Within r2SCAN meta-GGA, CaMgZn (Amm2) is found to have a shear modulus of 23 GPa and a Young's modulus of 57 GPa.
Within r2SCAN+U, Ni<sub>2</sub>SiO<sub>4</sub> (Fd-3m) is found to have a shear modulus of 109.9 GPa and a Young's modulus of 283 GPa. Measurements on Ni2SiO4 (Fd-3m) find a shear modulus of 106 GPa (spinel, single crystal, 298 K).
Within r2SCAN+rVV10, SnSb<sub>2</sub>Te<sub>3</sub> (P-3m1) is found to have a shear modulus of 8 GPa and a Young's modulus of 22 GPa.
Within r2SCAN meta-GGA, Ti<sub>2</sub>TaSn (Fm-3m) is found to have a shear modulus of 47 GPa and a Young's modulus of 126 GPa.
MgInGaSe<sub>4</sub> (I-4) was studied in r2SCAN+rVV10, where its shear modulus equals 19 GPa and its Young's modulus equals 50 GPa.
Ta5GaB2 (I4/mcm) was studied in r2SCAN meta-GGA, where its shear modulus equals 156 GPa and its Young's modulus equals 384 GPa.
YCu<sub>4</sub>In (F-43m) was studied in r2SCAN meta-GGA, where its shear modulus equals 57 GPa and its Young's modulus equals 147 GPa.
Within r2SCAN+rVV10, Ga<sub>2</sub>SiSe (I-42d) is found to have a shear modulus of 38 GPa and a Young's modulus of 96 GPa.